Calculated properties

Crystal  Symmetry  observed  Theory  ΔH_f [eV atom⁻¹]
YSc3Hf5Ge8Se24  Cm  -  r2SCAN+D4  -1.1
CaMg₂Mn₂(CN₂)₅  P1̄  -  r2SCAN+rVV10  -0.7
CuNbO3  C2/m  -  r2SCAN  -2.1
rubidium gallium selenide (RbGaSe₂)  I4/mcm  -  HSE06  -1.1
Ta-Ni-Al compound Ta₄Ni₇Al₄  P4̄3m  -  r2SCAN  -0.4
Ta8W7Au6  I4/mmm  -  r2SCAN  -0.1
ordered In₀.₅Ga₀.₅N  Pna2₁  -  r2SCAN+rVV10  -0.4
Ta-Co-Al compound Ta₂CoAl₃  R3̄m  -  r2SCAN  -0.4
Tb-Mg-Ni compound Tb₂MgNi₂  P4/mbm  -  r2SCAN  -0.3
Bi₃HfGeTa₁₁O₃₆  P1  -  r2SCANh  -2.8
magnesium nickel germanide (Mg₂Ni₃Ge)  R3̄m  -  r2SCAN  -0.4
Al₈V₇O₂₄(BO₃)F  P1  -  HSE06  -2.8
LiSr2Mg2ScN4  P21  -  r2SCAN  -1.0
MgAgAs-type ErNiSb  -  -  r2SCAN+rVV10  -1.0
Y-Ru compound Y₅Ru₃  P4/mmm  -  r2SCAN  -0.3
Li-Ni-Au compound LiNiAu₆  Fm3̄m  -  r2SCAN  -0.1
Th-Ru compound ThRu₃  Cmcm  -  r2SCAN  -0.1
B₄As₃S₄  P312  -  r2SCAN+rVV10  -0.3
CaY₃ZnGaSe₈  Pmn2₁  -  r2SCAN+rVV10  -1.7
weberite-type Na₂Te₂O₇  -  -  r2SCAN  -1.4
Ta2Os5Ga2  Cmcm  -  r2SCAN  -0.2
BaAgAuGeS₄  C2  -  r2SCAN  -0.9
calcium yttrium bismuth telluride (CaY₈Bi₇Te₂₄)  R3m  -  r2SCAN  -1.0
titanium dioxide (TiO₂)  Pm3̄m  TiO2 (rutile, P42/mnm): formation enthalpy = -944.6 kJ/mol, or -3.2633 eV/atom (298.15 K)  r2SCAN  -3.2
Ba3Sr3Be2O8  P1  -  r2SCAN  -2.9
α-sodium ferrite  -  formation enthalpy = -698 kJ/mol (trigonal, 298 K)  r2SCAN  -1.7
Ba2Ir2Al  C2/c  -  r2SCAN  -0.4
Ni-Zn-Ga-Al compound Ni₁₈ZnGa₁₁Al₆  P6̄2m  -  r2SCAN  -0.4
Co5Si3  P63/mcm  -  r2SCAN  -0.3
rhodium gallium arsenide (Rh₂GaAs)  P2₁  -  r2SCAN+rVV10  -0.5
Ge4Te3Se  R3m  -  HSEsol  -0.1
calcium chromium technetium oxide (Ca₂CrTc₂O₁₂)  C2/c  -  r2SCAN  -2.1